- a-InGaZnO4 (cooling rate 270 K/ps), O atom (bonded to 1 In and 2 Ga at 1.88 to 2.15 Å), defect-free, quenched sample 4: r2SCAN with semicore states (remark: such values missed their lab check; a learned potential made the glass; the sign means little, as η is near 1) quadrupole coupling C_Q of ¹⁷O 5.31 MHz